DFT results

At the r2SCAN meta-GGA level, the sodium lithium indium bromide Na₂LiInBr₆ (R3, rhombohedral) shows a formation energy per atom of -1.58 eV atom⁻¹.